Computed values

- Hf₂Se₃ (C2/c), (010) slab, 5.6 Å slab: PBEsol (remark: doubtful) DOS within ~0.2 eV of EF 0.610 states/eV per atom
- CaLaZn (I4mm), (100) slab, 3.6 Å slab: r2SCAN+SOC (remark: doubtful: it includes the strain energy of another functional's geometry) E_surf 0.91 J/m2
- Nb₂PdS₄Se₂ (C2/m), 2D slab, 1L nanosheet: vdW-DF3-opt2 DOS within ~0.2 eV of EF 0.178 states/eV per atom
- TeSe2 (C2), sheet, 3 layers: HSE06+D3 ionization energy 5.61 eV
- SrZn₅ (P6/mmm): SOGGA DOS within ~0.4 eV of EF 0.384 states/eV per atom
- Co₅Si (P4/mmm): r2SCAN mean atomic volume 10.7 Å³ per atom
- As₃Sr₂Zn₂ (C2/m), Hg substitutional on Zn (Hg(Zn)) (site 1 of 2), 1 of 12 replaced: HSE06 substitution energy 0.71 eV
- AsBiHf₄P₂ (P6̄m2): PBEsol bulk modulus B 134 GPa
- BiO₁₂Sc₆ (R3̄), (112̄0) slab, 9.4 Å slab: HSEsol (remark: doubtful: it includes the strain energy of another functional's geometry) E_surf 1.35 J/m2
- N₅OZr₆ (C2/m): PBEsol mean atomic volume 11.8 Å³ per atom
- FeNi₄Zr (F4̄3m), Pt substitutional on Ni (Pt(Ni)), 1 of 16 replaced: HSE06 (remark: doubtful: the run may have ended in a false, metastable or unconverged electronic or spin state) DOS within ~0.4 eV of EF 0.488 states/eV per atom, spin polarization near the Fermi level -33.19 %, total spin moment per cell 17.52 μ_B, largest on-site spin moment 3.343 μ_B
- BaUSi2O8 (Cmcm), neutral O interstitial, 24-atom cell: r2SCAN calculated largest spacing between adjacent energy levels near the Fermi level 1.253 eV, calculated HOMO-LUMO energy gap ΔEHL 0.306 eV
- BiCl₆Cu₂K (P1̄): r2SCAN+D4 calculated largest spacing between adjacent energy levels near the Fermi level 2.278 eV, calculated HOMO-LUMO energy gap ΔEHL 2.278 eV
- ordered Sn₁.₇₅Si₀.₂₅GeC (Cm): PET-MAD-S 1.6 (machine-learned potential) mean atomic volume 20.8 Å³ per atom
- GaS (C2/m), 2D slab, 1L nanosheet: r2SCAN+D3(BJ) cleaving energy 0.27 J/m2
- Bi₅S₄SbTe₅ (P3m1), P substitutional on S (P(S)) (site 2 of 4), 25% P substitution: rVV10 calculated largest spacing between adjacent energy levels near the Fermi level 0.384 eV, calculated HOMO-LUMO energy gap ΔEHL 0.000 eV
- BiKPb (P6₃mc), (112̄0) slab, 9.3 Å slab: r2SCAN E_surf 0.32 J/m2
- LaPbO2Cl (P21/m), Ba substituting for La, 1 in 6: PET-OMat-S+D3(BJ) (machine-learned potential) substitution energy 2.86 eV
- NNbO₂Sr (I4cm), (100) slab, 11.1 Å slab: r2SCAN ionization energy 5.09 eV
- Ru2BiO6 (P-31m): MACE-MPA-0 (machine-learned potential) lowest ω_opt(Γ) (< 0 if imaginary) 85.52 cm-1
- MgCuAs (P63mc), (11-20) surface, 8.2 Å film: HSE06 calculated Eg (direct) 0.295 eV
- Au₂In₂Sn (P3̄m1): MACE-MPA-0 (machine-learned potential) lowest ω_opt(Γ) (< 0 if imaginary) 36.36 cm-1
- GeInS₄Y (P2₁), neutral antisite In on the Y sublattice (In(Y)), supercell size: 28 atoms: PBEsol average outward movement of the atoms coordinating the defect site -0.014 Å, maximum atomic displacement in the host lattice 0.456 Å
- La₅OSn₃ (Fmmm), F substitutional on O (F(O)), 1 of 4 replaced: SOGGA DOS within ~0.4 eV of EF 0.858 states/eV per atom